Computed values

With PET-OMat-S (machine-learned potential), we obtain for orthorhombic ordered W0.5Mo0.5Si2(010) surface (Cmmm) (11.7 Å film) a surface energy of 2.19 J/m².
Calculations on tetragonal Al2CoMn(110) surface (P4/mmm) (5.9 Å film) with DFT-PBEsol yield a surface energy of 2.34 J/m².
With PET-OMat-S (machine-learned potential), we obtain for alpha-Fe(111) surface (5.7 Å film) a surface energy of 2.77 J/m². Experimentally, Fe (α (bcc), Im-3m) has a mean surface energy of 2.2 J/m².
Calculations on tetragonal AgInNi(100) surface (I4mm) (7.9 Å film) with DFT-PBEsol yield a surface energy of 1.29 J/m².
Calculations on monoclinic Ge2Sb2Te5(010) surface (Cm) (9.0 Å film) with DFT-PBEsol yield a surface energy of 0.27 J/m².
With DFT (LDA), we obtain for trigonal AlGaNP(11-20) surface (P3m1) (5.3 Å film) (remark: doubtful: it includes the strain energy of another functional's geometry) a surface energy of 0.88 J/m².
With SevenNet-l3i5 (machine-learned potential), we obtain for baddeleyite-type NNbO(001) surface (P2_1/c) (10.2 Å film) a surface energy of 1.24 J/m².
With DFT-PBEsol, we obtain for orthorhombic P2Zr(010) surface (Pnma) (3.5 Å film) a surface energy of 1.33 J/m².
With revPBE+D3, we obtain for rhombohedral ordered CdS0.6Se0.4(11-20) surface (R3m) (8.5 Å film) (remark: doubtful: it includes the strain energy of another functional's geometry) a surface energy of 0.51 J/m².
With revPBE, we obtain for the (100) surface of β-tin-type InSb (I-4m2) (11.9 Å film) (remark: doubtful: it includes the strain energy of another functional's geometry) a surface energy of 0.21 J/m².
With DFT (r2SCAN), we obtain for tetragonal Al3As2P(100) surface (I-4m2) (6.0 Å film) a surface energy of 0.97 J/m².
With SevenNet-l3i5 (machine-learned potential), we obtain for the (11-20) surface of CdScInO4 (R3m) (3.5 Å film) a surface energy of 0.75 J/m².